Compound  System  Functional  Remark  Ba 3d BE shift referenced to the barium-on-hafnium defect with charge -2 [eV]  Ba 3d BE shift due to initial-state effects, relative to the Ba-on-Hf defect at q = -2 [eV]  Ba 3d XPS shift due to final-state effects (referenced to barium substituting for hafnium in the -2 charge state) [eV]
m-hafnia  barium replacing hafnium adjacent to the fluorine interstitial, charge -3, on the O site with 3 Hf at 2.04 to 2.14 Å, atom: Ba with 7 O at 2.39 to 2.65 Å and 1 F at 2.54 Å, part of the defect  r2SCAN ΔSCF  such values missed their lab check, which had only other elements  -0.05  -0.07  0.02